PtSn$_4$Sr$_2$Zn$_3$ (P$\bar{4}$m2); DFT-r2SCAN; electron occupation of the 5d subshell per platinum atom: 9.2; mean energy of the filled platinum 5d states measured from the Fermi level: -3.14 eV; electron occupation of the 3d subshell per zinc atom: 10; mean energy of the filled zinc 3d states measured from the Fermi level: -7.75 eV; electron occupation of the 5s subshell per tin atom: 1.7; mean energy of the filled tin 5s states measured from the Fermi level: -7.51 eV
CsLiO$_4$S (Pnma); DFT-r2SCAN; electron occupation of the 5p subshell per cesium atom: 6.0; VBM-referenced center of mass of the occupied Cs 5p partial DOS: -6.15 eV; electron occupation of the 3p subshell per sulfur atom: 1.2; VBM-referenced center of mass of the occupied S 3p partial DOS: -5.92 eV; electron occupation of the 2p subshell per oxygen atom: 5.0; VBM-referenced center of mass of the occupied O 2p partial DOS: -2.55 eV
rock-salt AgCl; DFT-r2SCAN; electron occupation of the 4d subshell per silver atom: 9.9; VBM-referenced center of mass of the occupied Ag 4d partial DOS: -2.14 eV; electron occupation of the 3p subshell per chlorine atom: 5.6; VBM-referenced center of mass of the occupied Cl 3p partial DOS: -3.36 eV
Mg$_2$PaS$_6$Tl$_3$ (C2/m); DFT-r2SCAN; electron occupation of the 3p subshell per sulfur atom: 4.8; VBM-referenced center of mass of the occupied S 3p partial DOS: -1.98 eV
Ba2La2NiW2O12 (R-3m); r²SCAN+U; electron occupation of the 5p subshell per barium atom: 5.9; VBM-referenced center of mass of the occupied Ba 5p partial DOS: -11.18 eV; electron occupation of the 5d subshell per lanthanum atom: 1.1; VBM-referenced center of mass of the occupied La 5d partial DOS: -3.08 eV; electron occupation of the 4f subshell per lanthanum atom: 0.2; VBM-referenced center of mass of the occupied La 4f partial DOS: -1.98 eV
HfN$_4$ScY$_2$ (P2/m); DFT-r2SCAN; electron occupation of the 2p subshell per nitrogen atom: 4.2; mean energy of the filled nitrogen 2p states measured from the Fermi level: -4.08 eV
dolomite-type B$_2$BaO$_6$Sn; DFT-r2SCAN; electron occupation of the 2p subshell per boron atom: 1.0; VBM-referenced center of mass of the occupied B 2p partial DOS: -4.07 eV; electron occupation of the 2p subshell per oxygen atom: 5.0; VBM-referenced center of mass of the occupied O 2p partial DOS: -2.43 eV
ordered PtCd$_{0.5}$Zn$_{0.5}$ (P4/mmm); DFT-r2SCAN; electron occupation of the 5d subshell per platinum atom: 9.3; mean energy of the filled platinum 5d states measured from the Fermi level: -3.08 eV; electron occupation of the 4d subshell per cadmium atom: 10; mean energy of the filled cadmium 4d states measured from the Fermi level: -9.14 eV; electron occupation of the 3d subshell per zinc atom: 10; mean energy of the filled zinc 3d states measured from the Fermi level: -7.27 eV
Cs2PdF4 (P4/mmm); DFT-r2SCAN; electron occupation of the 5p subshell per cesium atom: 6.0; VBM-referenced center of mass of the occupied Cs 5p partial DOS: -6.78 eV; electron occupation of the 4d subshell per palladium atom: 8.4; VBM-referenced center of mass of the occupied Pd 4d partial DOS: -1.36 eV; electron occupation of the 2p subshell per fluorine atom: 5.7; VBM-referenced center of mass of the occupied F 2p partial DOS: -3.54 eV
BeRb$_2$Se$_4$Ti (Fddd); r²SCAN+rVV10; electron occupation of the 4p subshell per rubidium atom: 6.0; VBM-referenced center of mass of the occupied Rb 4p partial DOS: -10.66 eV; electron occupation of the 3d subshell per titanium atom: 2.7; VBM-referenced center of mass of the occupied Ti 3d partial DOS: -2.02 eV; electron occupation of the 4p subshell per selenium atom: 4.7; VBM-referenced center of mass of the occupied Se 4p partial DOS: -1.91 eV
Gd$_5$Mo$_2$O$_{12}$ (P1); r²SCAN+U; electron occupation of the 2p subshell per oxygen atom: 4.9; VBM-referenced center of mass of the occupied O 2p partial DOS: -3.43 eV
CrLiP$_2$S$_6$ (C2/c); r²SCAN+rVV10; electron occupation of the 3d subshell per chromium atom: 4.7; VBM-referenced center of mass of the occupied Cr 3d partial DOS: -1.68 eV; electron occupation of the 3p subshell per phosphorus atom: 2.9; electron occupation of the 3p subshell per sulfur atom: 4.6; VBM-referenced center of mass of the occupied S 3p partial DOS: -2.37 eV
CdF$_7$MoTl (Cmcm); r²SCAN+U; electron occupation of the 6s subshell per thallium atom: 1.9; VBM-referenced center of mass of the occupied Tl 6s partial DOS: -2.72 eV; electron occupation of the 6p subshell per thallium atom: 0.3; VBM-referenced center of mass of the occupied Tl 6p partial DOS: -4.17 eV; electron occupation of the 4d subshell per cadmium atom: 9.9; VBM-referenced center of mass of the occupied Cd 4d partial DOS: -6.58 eV
Cl$_4$Cs$_2$NpO$_2$ (C2/m); r²SCAN+U; electron occupation of the 2p subshell per oxygen atom: 4.3; VBM-referenced center of mass of the occupied O 2p partial DOS: -2.67 eV; electron occupation of the 3p subshell per chlorine atom: 5.5; VBM-referenced center of mass of the occupied Cl 3p partial DOS: -0.94 eV
CeNi$_4$Si (Cmmm); DFT-r2SCAN; electron occupation of the 3p subshell per silicon atom: 3.1; mean energy of the filled silicon 3p states measured from the Fermi level: -4.22 eV
NiPtRhRu (I$\bar{4}$m2); DFT-r2SCAN; electron occupation of the 5d subshell per platinum atom: 8.8; mean energy of the filled platinum 5d states measured from the Fermi level: -4.21 eV
FeCoB (Pmma); DFT-r2SCAN; electron occupation of the 3d subshell per iron atom: 6.6; mean energy of the filled iron 3d states measured from the Fermi level: -3.53 eV; electron occupation of the 3d subshell per cobalt atom: 7.8; mean energy of the filled cobalt 3d states measured from the Fermi level: -3.02 eV; electron occupation of the 2p subshell per boron atom: 2.8; mean energy of the filled boron 2p states measured from the Fermi level: -5.09 eV
Ba3Pb(BO3)3 (R-3); DFT-r2SCAN; electron occupation of the 2p subshell per boron atom: 1.1; VBM-referenced center of mass of the occupied B 2p partial DOS: -4.28 eV; electron occupation of the 2p subshell per oxygen atom: 5.1; VBM-referenced center of mass of the occupied O 2p partial DOS: -2.73 eV
DyNiGe3 (Cmmm); DFT-r2SCAN; electron occupation of the 4p subshell per germanium atom: 2.8; mean energy of the filled germanium 4p states measured from the Fermi level: -3.78 eV
AgBa$_{12}$Pt$_5$ (C2/m); r²SCAN+rVV10; electron occupation of the 5p subshell per barium atom: 6.0; mean energy of the filled barium 5p states measured from the Fermi level: -14.24 eV; electron occupation of the 5d subshell per platinum atom: 9.5; mean energy of the filled platinum 5d states measured from the Fermi level: -3.04 eV; electron occupation of the 4d subshell per silver atom: 9.9; mean energy of the filled silver 4d states measured from the Fermi level: -5.30 eV
Cs3ScU2Se6 (C2/m); r²SCAN+rVV10; electron occupation of the 5p subshell per cesium atom: 6.0; mean energy of the filled cesium 5p states measured from the Fermi level: -10.24 eV; electron occupation of the 3d subshell per scandium atom: 1.6; electron occupation of the 6d subshell per uranium atom: 2.0; electron occupation of the 5f subshell per uranium atom: 3.1; mean energy of the filled uranium 5f states measured from the Fermi level: -0.44 eV
Ga$_2$La$_2$Pd$_3$ (Cmcm); DFT-r2SCAN; electron occupation of the 4s subshell per gallium atom: 1.1; mean energy of the filled gallium 4s states measured from the Fermi level: -6.44 eV; electron occupation of the 4p subshell per gallium atom: 2.0; mean energy of the filled gallium 4p states measured from the Fermi level: -2.72 eV
La8CoNiIr2 (Cmmm); DFT-r2SCAN; electron occupation of the 5d subshell per lanthanum atom: 2.1; mean energy of the filled lanthanum 5d states measured from the Fermi level: -1.87 eV; electron occupation of the 4f subshell per lanthanum atom: 0.2; mean energy of the filled lanthanum 4f states measured from the Fermi level: -1.97 eV; electron occupation of the 3d subshell per cobalt atom: 7.9; mean energy of the filled cobalt 3d states measured from the Fermi level: -1.72 eV
AuLa$_2$Sb$_4$ (P$\bar{4}$m2); r²SCAN+rVV10; electron occupation of the 5d subshell per lanthanum atom: 2.2; mean energy of the filled lanthanum 5d states measured from the Fermi level: -2.40 eV; electron occupation of the 4f subshell per lanthanum atom: 0.2; mean energy of the filled lanthanum 4f states measured from the Fermi level: -1.35 eV; electron occupation of the 5d subshell per gold atom: 9.6; mean energy of the filled gold 5d states measured from the Fermi level: -5.01 eV
GaRhZr$_2$ (P2$_1$/m); DFT-r2SCAN; electron occupation of the 4p subshell per gallium atom: 2.5; mean energy of the filled gallium 4p states measured from the Fermi level: -2.40 eV
La2Pt4InGe3 (P-4m2); DFT-r2SCAN; electron occupation of the 5s subshell per indium atom: 1.1; mean energy of the filled indium 5s states measured from the Fermi level: -6.14 eV; electron occupation of the 5p subshell per indium atom: 2.0; mean energy of the filled indium 5p states measured from the Fermi level: -3.53 eV; electron occupation of the 4s subshell per germanium atom: 1.4; mean energy of the filled germanium 4s states measured from the Fermi level: -9.21 eV
Er2Rh3Ge (R-3m); DFT-r2SCAN; electron occupation of the 5d subshell per erbium atom: 2.0; mean energy of the filled erbium 5d states measured from the Fermi level: -2.74 eV; electron occupation of the 4d subshell per rhodium atom: 8.4; mean energy of the filled rhodium 4d states measured from the Fermi level: -2.64 eV; electron occupation of the 4s subshell per germanium atom: 1.3; mean energy of the filled germanium 4s states measured from the Fermi level: -9.77 eV
Cs3KNa2I6 (C2/m); r²SCAN+rVV10; electron occupation of the 5p subshell per cesium atom: 6.0; VBM-referenced center of mass of the occupied Cs 5p partial DOS: -7.13 eV; electron occupation of the 3p subshell per potassium atom: 6.0; VBM-referenced center of mass of the occupied K 3p partial DOS: -12.29 eV; electron occupation of the 5p subshell per iodine atom: 5.7; VBM-referenced center of mass of the occupied I 5p partial DOS: -0.61 eV
Ag$_5$Bi$_2$O$_6$ (P$\bar{3}$1m); DFT-r2SCAN; electron occupation of the 4d subshell per silver atom: 9.8; mean energy of the filled silver 4d states measured from the Fermi level: -3.46 eV; electron occupation of the 6s subshell per bismuth atom: 1.7; mean energy of the filled bismuth 6s states measured from the Fermi level: -8.99 eV; electron occupation of the 6p subshell per bismuth atom: 1.2; mean energy of the filled bismuth 6p states measured from the Fermi level: -4.94 eV
epsilon-Cu$_{15}$Si$_4$; DFT-r2SCAN; electron occupation of the 3d subshell per copper atom: 9.8; mean energy of the filled copper 3d states measured from the Fermi level: -3.54 eV; electron occupation of the 3p subshell per silicon atom: 3.6; mean energy of the filled silicon 3p states measured from the Fermi level: -4.53 eV
O$_8$S$_2$Sn (P2$_1$/c); DFT-r2SCAN; electron occupation of the 5s subshell per tin atom: 0.6; VBM-referenced center of mass of the occupied Sn 5s partial DOS: -8.96 eV; electron occupation of the 5p subshell per tin atom: 1.0; VBM-referenced center of mass of the occupied Sn 5p partial DOS: -6.72 eV; electron occupation of the 3p subshell per sulfur atom: 1.3; VBM-referenced center of mass of the occupied S 3p partial DOS: -6.09 eV
Ba$_6$GaGe$_2$ (Immm); DFT-r2SCAN; electron occupation of the 5p subshell per barium atom: 6.0; mean energy of the filled barium 5p states measured from the Fermi level: -14.09 eV; electron occupation of the 4s subshell per gallium atom: 1.7; mean energy of the filled gallium 4s states measured from the Fermi level: -5.19 eV; electron occupation of the 4p subshell per gallium atom: 3.1; mean energy of the filled gallium 4p states measured from the Fermi level: -0.61 eV